When the SrCaYRuO6 (001) surface (space group P21) is calculated with r²SCAN, the surface energy γ is 1.19 J/m2. When TiMoN2 (space group Pmmn) is calculated with Boltzmann equation in r2SCAN, the r2SCAN BTE coherent share of κ_lat at room temperature is 0.27 % and the mean relative phonon linewidth at room temperature (BTE, r2SCAN) is 0.35 %. When MgHg2CdTe4 (space group I-42m) is calculated with a calculation of effective masses (r2SCAN on HSE06's structure, without spin-orbit coupling), the magnitude of the exchange splitting of the conduction band edge is 0.00 eV, the energy separation to the next conduction band at the CBM is 2.11 eV, the minimum energy spacing between the highest and second-highest valence bands near the band edge is 0.00 eV, the m_h* along the lightest direction is 0.61 m_0, the m_h* along the heaviest direction is 0.63 m_0 and the magnitude of the exchange splitting of the valence band edge is 0.00 eV. When C14 ZrAl2 is calculated with r²SCAN, the middle principal plasma frequency normalised by the highest is 0.84, the integrated solar absorptance A_sol of an optically flat surface is 43 %, the daylight transmittance at a film thickness of 200 nm is 0.00 %, the plasmonic figure of merit −ε′/ε″ at 555 nm is 0.00, the spectral reflectance at 555 nm is 54 % and the difference in reflectivity between polarization directions at a wavelength of 555 nm is 5 points.